We ran rVV10 on C10H5ClF2As2OS (space group P-1, triclinic) and found that its calculated minimum vertical band gap is 1.691 eV. When MnAg4Sn (space group R3m, rhombohedral) is calculated with PBEsol+DMFT, the largest paramagnetic-state d-shell local moment at long times is 4.001 μB and the largest instantaneous d-shell magnetic moment is 4.055 μB. We ran TM on Re2CrMn3 (space group R-3m, rhombohedral) (remark: doubtful: it includes the strain energy of another functional's geometry) and found that its formation energy per atom is -0.07 eV per atom. We ran r2SCAN+D3(BJ) on CClF3 (space group Cmc21) (at 3 GPa) (remark: doubtful) and found that its direction-averaged hole mass mh (harmonic mean) is 4.075 m₀. When ordered Au3In0.5Al0.5 (space group P4/mmm, tetragonal) is calculated with GGA-PBEsol, the lowest zone-center optical phonon frequency (negative if imaginary) is 41.71 1/cm. We ran GGA-PBEsol on Lu6Cu2ZnAg3 (space group I4mm, tetragonal) (remark: without LO-TO splitting) and found that its ω_max(Γ) is 135 1/cm. We ran GGA-PBEsol on PtRu5Al6 (space group Cmmm, orthorhombic) and found that its V/N is 13.3 A^3/atom. We ran LDA on C12H8AgN5O3 (space group C2, monoclinic) (at 1.5 GPa) and found that its calculated electronic band gap is 1.34 eV. We ran HSE on CrAs2 (space group Pnnm, orthorhombic) (↑↑↓↓ spin order) and found that its largest local spin magnetic moment μ_spin is 2.190 μB. We ran MACE-MPA-0 (machine-learned potential) on RhCoCdAl (space group F-43m, cubic) and found that its V/N is 14.6 A^3/atom. We ran evGW0@r2SCAN on Sc2CuAlO5 (space group P3m1, trigonal) (constrained to the Sc2CuGaO5 lattice) and found that its calculated minimum vertical band gap is 1.432 eV. We ran vdW-DF2 on BiSeCl (space group P21/m) and found that its calculated electronic band gap is 0.89 eV.